Computed values

When TaV in P4/mmm (SL with (m, n) = (3, 3)) is calculated with DFT-PBEsol, the phonon-limited resistivity at 300 K is 28 μΩ cm. We ran DFT-PBEsol on ZrSi2 in Cmcm and found that its phonon-limited resistivity at 300 K is 16 μΩ cm. Measurements on it find a resistivity of 35 μΩ cm. When W4V2CN5 in P3m1 (with the lattice vectors of Nb4V2CN5) is calculated with DFT-PBEsol, the phonon-limited resistivity at 300 K is 28 μΩ cm. When CaTiNi2 in P4/mmm is calculated with DFT-PBEsol, the phonon-limited resistivity at 300 K is 19 μΩ cm. When MgNbZnNi in F-43m is calculated with DFT (r2SCAN), the phonon-limited resistivity at 300 K is 55 μΩ cm. We ran DFT-PBEsol on Nb3VC2Si2 in Pm and found that its phonon-limited resistivity at 300 K is 28 μΩ cm. We ran DFT-PBEsol on AgPdP in F-43m and found that its phonon-limited resistivity at 300 K is 17 μΩ cm. We ran DFT-PBEsol on SrCaCu2Si2 in P4mm and found that its phonon-limited resistivity at 300 K is 23 μΩ cm. We ran DFT (r2SCAN) on Hf2AlN in P6_3/mmc (with the lattice vectors of Ti2AlN) and found that its phonon-limited resistivity at 300 K is 14 μΩ cm. We ran DFT-PBEsol on TaTiPd2Cu2Al2 in P-4m2 and found that its phonon-limited resistivity at 300 K is 37 μΩ cm. When La2Rh3Ge in R-3m is calculated with DFT-PBEsol, the phonon-limited resistivity at 300 K is 28 μΩ cm. When copper ([001] axis strained uniaxially by -2%) is calculated with DFT (r2SCAN), the phonon-limited resistivity at 300 K is 2 μΩ cm. Experiment gives unstrained Cu (Fm-3m) a resistivity of 1.673 μΩ cm (bulk). We ran DFT-PBEsol on W2IrNi in Pmmm and found that its phonon-limited resistivity at 300 K is 15 μΩ cm. We ran DFT-PBEsol on Nb4TiMo3 in P4/mmm and found that its phonon-limited resistivity at 300 K is 24 μΩ cm. When Mg3Rh2Ni in Cmmm is calculated with DFT-PBEsol, the phonon-limited resistivity at 300 K is 6 μΩ cm. When ZrNb2C2 in Immm is calculated with DFT-PBEsol, the phonon-limited resistivity at 300 K is 16 μΩ cm. When Sc4TiO4 in I4/m is calculated with DFT-PBEsol, the phonon-limited resistivity at 300 K is 60 μΩ cm. We ran DFT (r2SCAN) on NbW2Ir3 in P4/mmm and found that its phonon-limited resistivity at 300 K is 11 μΩ cm. We ran DFT (r2SCAN) on Ta5W in P4/mmm and found that its phonon-limited resistivity at 300 K is 14 μΩ cm. When WTiSiGe3 in C2 is calculated with DFT-PBEsol, the phonon-limited resistivity at 300 K is 46 μΩ cm. We ran DFT-PBEsol on NiInCu2 in I-4m2 and found that its phonon-limited resistivity at 300 K is 6 μΩ cm. We ran DFT (r2SCAN) on LaRhSn3 in I4mm and found that its phonon-limited resistivity at 300 K is 29 μΩ cm. When WRuNi2 in P4/mmm is calculated with DFT (r2SCAN), the phonon-limited resistivity at 300 K is 20 μΩ cm. When BaSrCu2Ga2 in P-3m1 is calculated with DFT (r2SCAN), the phonon-limited resistivity at 300 K is 39 μΩ cm.